First-principles data

| crystal | space group | case | theory | result |
|---|---|---|---|---|
| C₂H₂O₄ | P2₁/c | under 3 GPa pressure | r2SCAN+D3(BJ) | lowest optical phonon at the zone centre (negative if imaginary) 103.1 cm⁻¹ |
| stannite-type Cu₂ZnGeTe₄ | - | under uniaxial strain of +1.5% in the [100] direction, other dimensions fixed | PET-MAD-S 1.6 (machine-learned potential) | lowest optical phonon at the zone centre (negative if imaginary) 60.35 cm⁻¹ |
| V₂Pd | Fmmm | - | DFT (PBEsol) | lowest optical phonon at the zone centre (negative if imaginary) 76.32 cm⁻¹; electron-phonon coupling constant λ 0.680; electrons' mean free path at 300 K 2.960 nm |
| TiTa₃Nb₂C₆ | P3m1 | - | DFT (PBEsol) | lowest optical phonon at the zone centre (negative if imaginary) 88.38 cm⁻¹; resistivity from phonons at 300 K (in the basal plane) 18.82 μΩ cm; resistivity from phonons at 300 K (along c) 19.33 μΩ cm; electron-phonon coupling constant λ 0.678; electrons' mean free path at 300 K 4.680 nm |
| ordered Zn₀.₈Hg₀.₂O | I4/m | - | MACE-MPA-0 (machine-learned potential) | lowest optical phonon at the zone centre (negative if imaginary) -73.10 cm⁻¹ |
| Pd2AuZn3 | P4/mmm | +1.5% biaxial strain in the (001) plane | PET-OMAD-S (machine-learned potential) | lowest optical phonon at the zone centre (negative if imaginary) 63.38 cm⁻¹ |
| La₄N₂S₃ | C2/c | - | DFT (PBEsol) | lowest optical phonon at the zone centre (negative if imaginary) 71.57 cm⁻¹; mean electronic relative permittivity 7.307; long-wavelength refractive index (mean over directions) 2.703 |
| CsAg₂Cl₃ | Immm | - | DFT (PBEsol) | lowest optical phonon at the zone centre (negative if imaginary) 28.86 cm⁻¹ |
| Sc₂ZrPdPt₂ | C2/c | -1% (001) biaxial strain | DFT (PBEsol) | lowest optical phonon at the zone centre (negative if imaginary) -58.09 cm⁻¹ |
| BaAgP | P6₃/mmc | - | r2SCAN meta-GGA | lowest optical phonon at the zone centre (negative if imaginary) 69.14 cm⁻¹; mean lattice thermal conductivity at 300 K 3.830 W/(m K); lattice thermal conductivity across the c axis at 300 K 3.771 W/(m K); lattice thermal conductivity along the c axis at 300 K 3.947 W/(m K); mean lattice thermal conductivity at 300 K with a single isotope of each element 3.868 W/(m K) |
| AlSiTe | R3̄m | - | DFT-LDA | lowest optical phonon at the zone centre (negative if imaginary) 43.68 cm⁻¹ |
| B₄PAsSb₂ | R3m | -1% [112̄0] uniaxial strain | DFT (PBEsol) | lowest optical phonon at the zone centre (negative if imaginary) 78.50 cm⁻¹ |